| Formula | Symmetry | System | Method | Result | measured |
|---|---|---|---|---|---|
| GdFe4Ni2Ga6 intermetallic | Immm, No. 71 | - | DFT (r2SCAN) | crystallographic density Dx 8.21 g cm⁻³; energy relative to competing phases 92 meV atom⁻¹; cohesive energy (E_coh) 4.06 eV/atom; density of states at the Fermi level 0.55 per eV per atom | - |
| NaRu2P2 | I4/mmm | - | DFT (r2SCAN) | crystallographic density Dx 6.15 g cm⁻³; energy relative to competing phases -154 meV atom⁻¹; cohesive energy (E_coh) 4.79 eV/atom; density of states at the Fermi level 0.47 per eV per atom | - |
| hafnium copper germanide (HfCuGe) | P6_3/mmc, No. 194 | treated as non-magnetic | DFT (r2SCAN) | crystallographic density Dx 11.00 g cm⁻³; cohesive energy (E_coh) 5.19 eV/atom; density of states at the Fermi level 0.314 per eV per atom | - |
| YPS | P4/nmm, No. 129 | - | DFT (r2SCAN) | crystallographic density Dx 4.33 g cm⁻³; energy relative to competing phases 62 meV atom⁻¹; cohesive energy (E_coh) 5.23 eV/atom; density of states at the Fermi level 0.08 per eV per atom | - |
| CaHfS3 | Cmcm | - | rev-vdW-DF2 | crystallographic density Dx 5.06 g cm⁻³ | - |
| yttrium molybdenum oxide (Y2MoO6) | C2/m, No. 12 | - | DFT (r2SCAN) | crystallographic density Dx 5.25 g cm⁻³; energy relative to competing phases 84 meV atom⁻¹; cohesive energy (E_coh) 6.56 eV/atom | - |
| PdBe2 intermetallic | Pnma, No. 62 | - | DFT (r2SCAN) | crystallographic density Dx 6.80 g cm⁻³; energy relative to competing phases 103 meV atom⁻¹; cohesive energy (E_coh) 4.24 eV/atom; density of states at the Fermi level 0.21 per eV per atom | - |
| UPS | P4/nmm, No. 129 | - | DFT (r2SCAN) | crystallographic density Dx 8.33 g cm⁻³; energy relative to competing phases -80 meV atom⁻¹; cohesive energy (E_coh) 5.41 eV/atom; density of states at the Fermi level 0.46 per eV per atom | - |
| MoBe3 | R-3m | - | DFT (PBE) | crystallographic density Dx 5.28 g cm⁻³; energy relative to competing phases 9 meV atom⁻¹; cohesive energy (E_coh) 4.62 eV/atom; density of states at the Fermi level 0.21 per eV per atom | - |
| GdSeF | P4/nmm, No. 129 | - | DFT (r2SCAN) | crystallographic density Dx 7.71 g cm⁻³; energy relative to competing phases -5 meV atom⁻¹; cohesive energy (E_coh) 5.63 eV/atom | - |
| UMn2C | P4/nmm | - | r2SCAN+rVV10 | crystallographic density Dx 9.72 g cm⁻³; energy relative to competing phases 203 meV atom⁻¹; cohesive energy (E_coh) 5.12 eV/atom; density of states at the Fermi level 0.67 per eV per atom | - |
| BaBi2 intermetallic | P2_1/m, No. 11 | - | DFT (r2SCAN) | crystallographic density Dx 7.99 g cm⁻³; energy relative to competing phases -21 meV atom⁻¹; cohesive energy (E_coh) 3.00 eV/atom; density of states at the Fermi level 0.124 per eV per atom | - |
| silver vanadium fluoride (Ag2V2F15) | C2/m, No. 12 | - | r2SCAN+U | crystallographic density Dx 3.25 g cm⁻³ | - |
| francium iron uranium oxide (Fr2Fe2U3O13) | R-3m, No. 166 | - | r2SCAN+U | crystallographic density Dx 6.74 g cm⁻³; energy relative to competing phases 58 meV atom⁻¹ | - |
| boron fluoride oxide | P2_12_12_1, No. 19 | - | r2SCAN+rVV10 | crystallographic density Dx 2.23 g cm⁻³; energy relative to competing phases 14 meV atom⁻¹; cohesive energy (E_coh) 6.11 eV/atom | - |
| SrCdBi intermetallic | P-6m2, No. 187 | - | DFT (r2SCAN) | crystallographic density Dx 6.78 g cm⁻³; energy relative to competing phases 202 meV atom⁻¹; cohesive energy (E_coh) 2.26 eV/atom; density of states at the Fermi level 0.60 per eV per atom | - |
| strontium metatantalate | P6_3/mcm, No. 193 | - | DFT (r2SCAN) | crystallographic density Dx 6.94 g cm⁻³; energy relative to competing phases 40 meV atom⁻¹; cohesive energy (E_coh) 7.12 eV/atom | - |
| KOs2O5(OH) | Cc | - | r2SCAN+rVV10 | crystallographic density Dx 6.39 g cm⁻³; energy relative to competing phases 37 meV atom⁻¹; cohesive energy (E_coh) 5.03 eV/atom | - |
| Co2SiO4 | Fd-3m | - | r2SCAN+rVV10 | crystallographic density Dx 5.32 g cm⁻³; cohesive energy (E_coh) 5.67 eV/atom | density 5.17 g/cm³ (spinel) |
| CoMn(CO3)2 | P2_1/c, No. 14 | - | DFT (r2SCAN) | crystallographic density Dx 3.99 g cm⁻³; energy relative to competing phases 2 meV atom⁻¹; cohesive energy (E_coh) 5.58 eV/atom | - |
| nickel iron titanium oxide (NiFe2TiO6) | R3, No. 146 | - | r2SCAN+U | crystallographic density Dx 5.14 g cm⁻³; energy relative to competing phases 47 meV atom⁻¹ | - |
| VMn | Pm-3m | - | DFT (r2SCAN) | crystallographic density Dx 6.68 g cm⁻³; cohesive energy (E_coh) 4.17 eV/atom; density of states at the Fermi level 0.62 per eV per atom | - |
| cobalt zirconium nitride (CoZr4N4) | P3m1, No. 156 | - | DFT (r2SCAN) | crystallographic density Dx 7.10 g cm⁻³; cohesive energy (E_coh) 6.64 eV/atom; density of states at the Fermi level 0.43 per eV per atom | - |
| CoMn(SeO3)2 | P21/c | - | r2SCAN+U | crystallographic density Dx 5.13 g cm⁻³; energy relative to competing phases 12 meV atom⁻¹ | - |